First-principles data

With r2SCANh, we obtain for 2H-AgGaO2 a calculated electronic band gap of 1.75 eV. In experiments on AgGaO2 (β, cristobalite type), the band gap is 2.18 eV.
Calculations on Zn2SSe (P-4m2) with GW (G0W0@PBE) yield a calculated electronic band gap of 2.53 eV.